First-principles data

| Formula | Symmetry | Case | Theory | Remark | Result | observed |
|---|---|---|---|---|---|---|
| intermetallic HfSn2 | Cmcm | - | PBEsol | - | heat of formation -0.31 eV per atom | - |
| molybdenum boride MoB2 | Pmmn | - | HSE06 | - | elastic Debye temperature θD 917.6 K | MoB2 (phase not stated): Debye temperature 534 K (calorimetric, low-temperature heat capacity) |
| yttrium scandium aluminum nitride Y4ScAlN6 | C2/m | - | LDA | doubtful: it includes the strain energy of another functional's geometry | heat of formation -1.86 eV per atom | - |
| scandium gallium aluminum nitride ScGaAl2N4 | P-42m | -4.5% uniaxial deformation along [001], cell otherwise fixed | PBEsol | - | strain energy 18.72 meV atom⁻¹; σ (uniaxial, tension positive) -11.15 GPa | - |
| Li2GeMoN4 | I-4 | - | r²SCAN | - | CBM effective mass 0.61 m₀ | - |
| InAgCs2Cl6 double perovskite | - | - | PBEsol | - | lowest Γ-point phonon frequency excluding acoustic modes (imaginary reported as negative) 35.99 cm⁻¹; optical birefringence (extraordinary minus ordinary) 0.000 | - |
| LaY3Te4F4 | P2/m | - | r²SCAN | - | harmonic mean of the directional hole effective masses 0.387 m₀; maximum zone-centre phonon frequency ω_max of the modelled cell 401.1 cm⁻¹ | - |
| barium strontium arsenide Ba2SrAs2 | P-3m1 | - | PBEsol | - | bulk modulus B 34 GPa | - |
| Ga3InP3Sb | P3m1 | - | r²SCAN | - | heat of formation -0.34 eV per atom | - |
| intermetallic Cu2PtAl3 | Cmmm | - | LDA | - | electronic density of states near the Fermi level (within about 0.2 eV) 0.261 states/eV per atom | - |
| SnGe2SeTe2 | Cm | - | HISS | - | volume per atom 28.0 Å^3/atom | - |
| Ga2Al4PNAs4 | Cm | +3% shear strain between [001] and [010] | r²SCAN | without LO-TO splitting | highest-frequency Γ mode without LO–TO splitting 617 cm⁻¹ | - |
| silver gallium selenide AgGaSe2 | R-3m | - | LDA | - | electronic density of states near the Fermi level (within about 0.2 eV) 0.360 states/eV per atom; mean magnitude of the group velocity on the Fermi surface 4.758 10⁵ m/s | - |
| Al5AsSb4 | Imm2 | 2 GPa | r²SCAN | - | cell parameter a 4.257 Å; b 21.30 Å; c-axis lattice parameter 6.006 Å; mass per unit volume 4.250 g/cm3; mean nearest-neighbour distance 2.567 Å; min. Sb–1NN distance 2.631 Å | - |
| Pb2Hg3Te5 | I-4m2 | - | LDA | doubtful: it includes the strain energy of another functional's geometry | heat of formation -0.04 eV per atom | - |
| inverse perovskite SnSr3O | - | biaxial ε∥ = +1.2%, (001) plane | PBEsol | - | strain energy 2.477 meV atom⁻¹; mean in-plane normal stress in the tension-positive convention 1.230 GPa | - |